- Te4AsP3Cl4 in No. 156: PET-MAD-S 1.6+D3(BJ) (machine-learned potential) (remark: doubtful: it relaxed to a cell whose proportions differ from the given one's by over 8%) V/N 25.5 Å3/atom
- Cd3Al3Sb3SO2 in No. 8: r²SCAN+D3(BJ) V/N 23.6 Å3/atom
- Hf2SnAs3 in No. 115: GGA-PBEsol V/N 19.6 Å3/atom
- TaIrSi2 in No. 26: HSE03 V/N 14.5 Å3/atom
- La2AsSe in No. 59: r²SCAN V/N 29.1 Å3/atom
- MoPt5 in No. 65: r²SCAN V/N 15.3 Å3/atom
- AlBP2 in No. 156, under uniaxial strain of -1% in the [11-20] direction: r²SCAN V/N 15.8 Å3/atom
- In2Ga2AlSb5 in No. 160: PET-MAD-S 1.6 (machine-learned potential) V/N 31.5 Å3/atom